First-principles data

Task: estimate the rev-vdW-DF2 result for As substituting for Se (site 3 of 3) in NbMo3S2Se6 [P-6m2] (1 in 18).
Answer: N(E) within ~0.4 eV of EF 0.341 states/eV per atom

Task: estimate the PBEsol result for a (1 1 0)-oriented Al₂SSe₂ surface [Imm2, #44] (10.8 Å thick film).
Answer: ionisation energy 6.35 eV

Task: estimate the PBEsol result for a neutral Pt vacancy in a sheet of SnPt2O6 (27-atom cell).
Answer: total magnetic moment per cell 0.000 Bohr magnetons and maximum site-projected spin moment 0.348 Bohr magnetons

Q: What does r2SCAN give for a (101̄1)-oriented V₆Fe₇ surface [R3̄m, #166] (3.9 Å thick film) (remark: doubtful)?
A: The calculated bandgap is 0.00 eV.

Task: estimate the PBEsol result for V(Na)⁰ in a sheet of NaTaOCl₄ (simulation box of 28 atoms).
Answer: work function 7.83 eV

Task: estimate the rVV10 result for Sb(W) in WMo₂Se₂Te₄ [P6̄m2, #187] (site fraction 1/4) (remark: doubtful).
Answer: total magnetic moment per cell 0.115 Bohr magnetons and maximum site-projected spin moment 0.025 Bohr magnetons

Task: estimate the AM05 result for Al(Zn) in RhZnSn [F4̄3m, #216] (site fraction 1/8).
Answer: N(E) within ~0.4 eV of EF 0.466 states/eV per atom

Task: estimate the optB88-vdW result for V(Cu)⁰ in Ba₂CuSn₃ [Fmmm, #69] (simulation box of 24 atoms).
Answer: N(E) within ~0.4 eV of EF 0.464 states/eV per atom

Task: estimate the r2SCAN result for Ag(Au)⁰ in Au₃Ag₂Bi₃ [P6₃/mcm, #193] (simulation box of 32 atoms) (remark: doubtful: the cells may differ in a second way, such as a distortion that only some of them made, so their differences needn't come from the stated change).
Answer: average nearest-neighbor outward relaxation at the defect site -0.026 Å and maximum host-atom displacement 0.252 Å

Task: estimate the r2SCAN result for Sb(Al) in Mn₂CoAl [F4̄3m, #216] (x_Sb = 12.5%).
Answer: total magnetic moment per cell 66 Bohr magnetons and maximum site-projected spin moment 3.725 Bohr magnetons

Q: What does r2SCAN give for Cs₃RbC₄O₄ [Amm2, #38]?
A: The electron effective mass m* is 0.57 m_0.

Q: What does r2SCAN+D3(BJ) give for Nᵢ⁰ in SrPd₁₂ [Immm, #71] (simulation box of 26 atoms)?
A: The N(E) within ~0.4 eV of EF is 1.205 states/eV per atom.